{"formula": "TiSn₂S₃Se₃", "sg": "P3m1, No. 156", "xc": "optB88-vdW", "remark": "without LO-TO splitting", "highest zone-center phonon [cm-1]": 319}
{"formula": "LaAgSi", "sg": "I4̄m2, No. 119", "xc": "r2SCAN", "formation energy [eV/atom]": -0.6}
{"formula": "Cd₂Hg₂ZnSe₅", "sg": "Cm, No. 8", "xc": "PET-MAD-S 1.6 (machine-learned potential)", "volume [Å³/atom]": 28}
{"formula": "BaAu₂InSn", "sg": "I4̄m2, No. 119", "xc": "SCAN+rVV10", "volume [Å³/atom]": 25}